DFT results

crystal; space group; functional; result
ScNbNi6; Pmm2; DFT (r2SCAN); "average QTAIM charge of Sc 1.54 e; average QTAIM charge of Nb 1.24 e; average QTAIM charge of Ni -0.46 e"
Rb2PdBr4; P4/mmm, tetragonal; hybrid DFT (HSE06); calculated VBM–CBM gap 2.67 eV